Q: What does LDA give for tetragonal NbGaCa2O6 (space group #87) (remark: doubtful)?
A: The electron effective mass is 2.29 m_e.

Task: estimate the r2SCAN result for Ra2Be4As3P (space group Amm2).
Answer: electron effective mass 0.46 m_e

Task: estimate the r2SCAN+rVV10 result for tetragonal SnAlAgS4 (space group #82).
Answer: electron effective mass 0.29 m_e

Q: What does PBEsol give for monoclinic Hg2As3P (space group #7)?
A: The electron effective mass is 0.13 m_e.

Task: estimate the PBEsol result for Ca4SeS5 (space group Cm) (remark: doubtful).
Answer: electron effective mass 0.31 m_e

Task: estimate the rVV10 result for ZrPt3S8 (space group P-3m1).
Answer: electron effective mass 0.51 m_e

Task: estimate the r2SCAN+D3(BJ) result for monoclinic InSb3STe2Se3 (space group #8).
Answer: electron effective mass 0.27 m_e

Task: estimate the HISS result for triclinic ZnAgCuSiSTe3 (space group #1) (remark: doubtful).
Answer: electron effective mass 0.27 m_e

Q: What does LDA+SOC give for rhombohedral IrLaH6 (space group #166)?
A: The electron effective mass is 0.64 m_e.

Task: estimate the r2SCAN result for monoclinic BiSrSe3 (space group #12).
Answer: electron effective mass 0.23 m_e

Q: What does rVV10 give for monoclinic Al2SeS (space group #10)?
A: The electron effective mass is 0.44 m_e.

Q: What does TASK give for rhombohedral Cs4STe (space group #166)?
A: The electron effective mass is 0.40 m_e.

Task: estimate the SCAN result for RaSrSeTe (space group R3m).
Answer: electron effective mass 0.40 m_e

Task: estimate the TASK result for cubic AlRhZrSr (space group #216).
Answer: electron effective mass 0.25 m_e

Q: What does PBEsol give for tetragonal Al3In2PAs4 (space group #119)?
A: The electron effective mass is 0.08 m_e.

Q: What does LDA give for monoclinic Ba4PI4Br (space group #12)?
A: The electron effective mass is 0.48 m_e.

Q: What does PBEsol give for rhombohedral InSc3Cd2O8 (space group #166)?
A: The electron effective mass is 0.31 m_e.

Task: estimate the r2SCAN+rVV10 result for tetragonal Pt4SeS3 (space group #121).
Answer: electron effective mass 0.95 m_e

Q: What does r2SCAN give for tetragonal In3NaP2Te2 (space group #115)?
A: The electron effective mass is 0.12 m_e.

Task: estimate the r2SCAN+SOC result for Cs2SeF2Cl4 (space group I4/mmm).
Answer: electron effective mass 0.93 m_e

Task: estimate the PBEsol result for monoclinic Ga2CaSiPN3 (space group #8).
Answer: electron effective mass 0.24 m_e

Q: What does HSE06+D3(BJ) give for monoclinic W4Se3STe4 (space group #8) (remark: doubtful)?
A: The electron effective mass is 0.46 m_e.

Q: What does r2SCAN give for monoclinic CdZnCa4As4 (space group #8) (remark: doubtful)?
A: The electron effective mass is 0.17 m_e.

Q: What does LDA give for tetragonal Cd4SSeTe2 (space group #111)?
A: The electron effective mass is 0.04 m_e.